{"formula": "CuAlSiTe4", "sg": "I-4", "xc": "MACE-MPA-0 (machine-learned potential)", "Hill shear modulus [GPa]": 17.29, "Young's modulus (Voigt–Reuss–Hill average) [GPa]": 44.16, "c11 [GPa]": 47.72, "c12 [GPa]": 19.20, "c13 [GPa]": 28.86, "c33 [GPa]": 50.67}